First-principles data

## ruthenium(III) iodide (RuI<sub>3</sub>) in P6<sub>3</sub>/mcm, No. 193, +3% shear, axes [0001] and [1-100]
rev-vdW-DF2 results
calculated energy band gap: 0.00 eV

## MgHgZnS3 in P3m1
PET-MAD-S 1.6+D3(BJ) (machine-learned potential) results
formation energy: -0.99 eV per atom

## Ti<sub>9</sub>Mn<sub>3</sub>CN<sub>2</sub> in P-3m1, No. 164
r2SCAN results
density: 4.963 g/cm³
⟨d<sub>NN</sub>⟩: 2.236 Å
unit cell dimension a: 5.853 Å
cell length c: 7.168 Å
Mn-site bond length averaged over the 12 nearest neighbours: 2.927 Å

## Ga<sub>3</sub>PAs<sub>2</sub> in Immm, No. 71
r2SCAN results
density of states within about 0.2 eV of the Fermi energy: 0.495 states/eV per atom

## Hf<sub>2</sub>VNi<sub>3</sub> in R-3m, No. 166
MVS results
density of states within about 0.2 eV of the Fermi energy: 1.042 states/eV per atom

## SnMn<sub>3</sub>STe<sub>3</sub> in P3m1, No. 156
SevenNet-l3i5 (machine-learned potential) results
elastic stiffness coefficient c<sub>11</sub>: 39.44 GPa
elastic stiffness coefficient c<sub>12</sub>: 26.88 GPa
elastic stiffness coefficient c<sub>13</sub>: 18.32 GPa
elastic stiffness coefficient c<sub>33</sub>: 30.91 GPa
elastic stiffness coefficient c<sub>44</sub>: -0.37 GPa

## LiRhSe2 in P-3m1, at 8 GPa
HSE06 results
unit cell dimension a: 3.669 Å
cell length c: 5.501 Å
density: 6.936 g/cm³
⟨d<sub>NN</sub>⟩: 2.497 Å
minimum first-shell distance around Se: 2.466 Å
first-shell Se bond distance (max.): 2.588 Å

## MnCo<sub>2</sub>Al<sub>2</sub>Ga<sub>2</sub> in P4mm, No. 99
PBEsol results
volume: 12.9 Å^3/atom